At the GAM level, BiBaRb (space group P6_3/mmc) shows a C44 of 12.40 GPa, a Voigt-Reuss-Hill Poisson ratio ν_VRH of 0.242, a v_L (polycrystal) of 2.380 km/s, a v_t (polycrystal) of 1.389 km/s and an elastic-constant Debye temperature T_D of 127.1 K.

According to MACE-MPA-0 (machine-learned potential), CaPtZn2 (space group P4/mmm) has a C44 of 22.49 GPa, a Voigt-Reuss-Hill Poisson ratio ν_VRH of 0.347, a v_L (polycrystal) of 3.529 km/s, a v_t (polycrystal) of 1.707 km/s and an elastic-constant Debye temperature T_D of 216.6 K.

At the PET-MAD-S 1.6 (machine-learned potential) level, AlZnAsS (space group R3m) shows a C44 of 33.91 GPa, a Voigt-Reuss-Hill Poisson ratio ν_VRH of 0.267, a v_L (polycrystal) of 5.521 km/s, a v_t (polycrystal) of 3.112 km/s and an elastic-constant Debye temperature T_D of 371.5 K.

At the SevenNet-0 (machine-learned potential) level, In2GeSTe2 (space group P3m1) shows a C44 of 10.10 GPa, a Voigt-Reuss-Hill Poisson ratio ν_VRH of 0.325, a v_L (polycrystal) of 2.760 km/s, a v_t (polycrystal) of 1.405 km/s and an elastic-constant Debye temperature T_D of 153.5 K.